DFT results

compound; case; theory; remark; 2D density of Nb(film)···O(electrode) close contacts [per nm²]; minimum Nb(film)–O(electrode) interatomic distance d_min [Å]; interatomic distance averaged over Nb(film)···O(electrode) contacts [Å]; 2D density of O(film)···Sr(electrode) close contacts [per nm²]; minimum O(film)–Sr(electrode) interatomic distance d_min [Å]; interatomic distance averaged over O(film)···Sr(electrode) contacts [Å]
a shorted capacitor of tetragonal (P4mm) KNbO3 (001) between SrO-ended SrNbO3(001) electrodes; 17 cation planes thick, ending in NbO2, cubic perovskite SrNbO3 strained to fit the film, abrupt single-domain model, at the interface that the polarization points toward; r²SCAN+rVV10; not checked against measurements; 6.3; 2.16; 2.16; 25.4; 2.65; 2.65